{"formula": "CsNaMnCl4", "sg": "#11", "xc": "r2SCAN+U+rVV10", "mean Bader charge (Cs) [e]": 0.88, "mean Bader charge (Na) [e]": 0.89, "mean Bader charge (Mn) [e]": 1.38, "mean Bader charge (Cl) [e]": -0.79}